Simulation summary

formula, symmetry, case, method, remark, result, lab value
Nb₃Ti₃GeSi₂, No. 189, -, SG4, doubtful: it includes the strain energy of another functional's geometry, ΔEf -0.73 eV per atom, -
Au₃V₂, No. 129, "(110) surface, 4.6 Å thick film", DFT-PBEsol, "not the ground state; doubtful: the cells may be in different spin or electronic states, so their differences needn't come from the stated change", magnetic moment 0.45 Bohr magnetons per atom, -
CsB2TaO6, Pmn21, -, hybrid DFT (HSE06), -, calculated largest spacing between adjacent energy levels near the Fermi level 4.961 eV; calculated energy separation between the highest filled and lowest empty states 4.961 eV, -
Al₅Co₆Ge, No. 65, "Cu dopant on a Co site (14-fold site), 8.33% Cu doping", hybrid DFT (HSE06), -, electronic DOS in a window of about ±0.4 eV centered on the Fermi energy 0.254 states/eV per atom; spin polarization around the Fermi energy -0.93 %; net magnetic moment of the simulation cell (spin only) 8.495 Bohr magnetons; maximum atom-resolved spin moment 1.105 Bohr magnetons, -
ScZr5Ru4, P4/mmm, "Na substituting for Zr (site 3 of 3), 1 in 20", DFT (r2SCAN), -, substitutional energy 2.73 eV, -
InPtMg₂Sr, No. 107, -, PET-OMAD-S (machine-learned potential), -, incompressibility 48 GPa, -
rhombohedral AlF₃, -, "O dopant on a F site, 1/24 substitution", hybrid DFT (HSE06), -, calculated largest spacing between adjacent energy levels near the Fermi level 4.818 eV; calculated energy separation between the highest filled and lowest empty states 3.885 eV; net magnetic moment of the simulation cell (spin only) 1 Bohr magnetons; maximum atom-resolved spin moment 0.751 Bohr magnetons, undoped AlF3 (R-3c): band gap = 11.0 eV (approximate value)
MoTaN, No. 129, "As dopant on a N site, 25% As doping", DFT (r2SCAN), -, lattice parameter along the a axis 3.038 Å; lattice constant c 9.868 Å; average distance from the impurity site to the 6 nearest atoms 2.844 Å; per-atom volume change ΔV/V0 23.08 %, -
Ca₃SiO, No. 74, "In dopant on a Ca site (11-fold site), 1/18 substitution", DFT (r2SCAN), -, maximum atom-resolved spin moment 0.112 Bohr magnetons, -
CuLaSrSe₃, No. 11, "(010) surface, 6.2 Å thick film", DFT-PBEsol, -, ionization potential 4.21 eV, -
KLiRhF6, P312, "neutral F interstitial, 27-atom cell", DFT (r2SCAN), -, net magnetic moment of the simulation cell (spin only) 4 Bohr magnetons; maximum atom-resolved spin moment 0.804 Bohr magnetons, -
AgNa₂PO₄, No. 121, "neutral P vacancy, pure-element reservoirs, 32-atom supercell", PET-OMat-S (machine-learned potential), -, ΔEf 11.92 eV, -
AuBi, Fm-3m, "(110) surface, 6.2 Å film", r2SCAN+SOC, "doubtful: the k-mesh, or the interpolation on it, may be too coarse", work function 4.29 eV, -
W₃Si₄, No. 139, -, DFT (r2SCAN), -, lattice parameter along the a axis 3.182 Å; lattice constant c 19.00 Å; crystal density 11.46 g cm⁻³; average nearest-neighbour interatomic distance 2.576 Å; minimum nearest-neighbour distance 2.563 Å, -
InGa2Al5N8, Pmm2, "neutral Al vacancy (site 4 of 4), 32-atom cell, from the pure elements", PET-MAD-S 1.6 (machine-learned potential), -, ΔEf 8.04 eV, -
CuPdHf, No. 123, -, DFT-PBEsol, -, lowest zone-centre optic mode frequency (negative when imaginary) 78.21 cm^-1, -
In₄Rh₅Zr, No. 123, "(110) surface, 4.6 Å thick film", hybrid DFT (HSE06), -, work function 4.37 eV, -
HgPtCs₂Br₆, No. 139, -, DFT-PBEsol, -, incompressibility 17 GPa, -
Ni₃RuY₄, No. 123, "(110) surface, 9.5 Å thick film", DFT-PBEsol, -, surface energy per unit area 1.35 J/m^2, -
Al₆CuNiPt₂, No. 156, "(112̄0) surface, 8.3 Å thick film", HSE03, -, work function 4.81 eV, -
SrAg2BiF8, P-1, "neutral Ag vacancy, 36-atom cell", DFT (r2SCAN), -, average nearest-neighbor outward relaxation at the defect site 0.234 Å; largest host-atom relaxation distance 0.520 Å, -
Cs2PaF7, C2/c, "neutral H interstitial, 40-atom cell", PBEsol0, -, calculated largest spacing between adjacent energy levels near the Fermi level 5.045 eV; calculated energy separation between the highest filled and lowest empty states 5.045 eV; net magnetic moment of the simulation cell (spin only) 1 Bohr magnetons, -
CsNaHgTe2, I-4m2, -, SevenNet-l3i5 (machine-learned potential), -, G_Hill 5.97 GPa; Young's modulus E in the Hill approximation 15.90 GPa; c11 33.95 GPa; c12 9.69 GPa; c13 10.67 GPa; c33 17.70 GPa, -
Zn₂Cd₆S₂AsSe₅, No. 6, short dopant–dopant distance, GAM, -, calculated energy separation between the highest filled and lowest empty states 0.000 eV, -
Ta2W3Mo2, R-3m, -, PET-OMat-S (machine-learned potential), -, incompressibility 253 GPa, -
ZnIrNb, No. 189, "Li dopant on a Zn site, 1/9 substitution", DFT (LDA), -, electronic DOS in a window of about ±0.4 eV centered on the Fermi energy 0.686 states/eV per atom, -
AuPt₆W, No. 123, "neutral Pt vacancy (next to 4 Au and 8 Pt), 32 atoms/cell", hybrid DFT (HSE06), -, electronic DOS in a window of about ±0.4 eV centered on the Fermi energy 0.499 states/eV per atom, -
BiMoO₄, No. 30, -, DFT-PBEsol, without LO-TO splitting, maximum zone-center phonon frequency (no LO-TO splitting) 721 cm^-1, -
K₂FrAs, No. 225, "(110) surface, 5.9 Å thick film", hybrid DFT (HSE06), -, EA 1.70 eV, -
wurtzite CdSe, No. 186, "(101̄0) surface, 11.2 Å thick film", vdW-DF2, -, EA 4.79 eV, CdSe (P63mc): electron affinity = 4.95 eV (approximate value)
ZnPt₃Sr₂Ge₄, No. 21, -, DFT (r2SCAN), -, electronic DOS in a window of about ±0.4 eV centered on the Fermi energy 0.390 states/eV per atom, -
Rh₄Ir₅, No. 139, "(100) surface, 16.1 Å thick film", DFT-PBEsol, -, electronic DOS in a window of about ±0.2 eV centered on the Fermi energy 1.180 states/eV per atom, -